Calculated properties

interstitial C near the interface of nitrided SiO2 on 4H-SiC(11-20), 0.9 Å into the 4H-SiC from interface 2, bonded to 1 O at charge +2, bonded to 1 N + 3 Si at charge -2
functional: TASK
remark: one site in one model; not converged with the cell's size; its depth differs with its charge; the same calculation in HSE06 missed its lab check
+2/+1 trap level above the valence band edge of 4H-SiC: 0.48 eV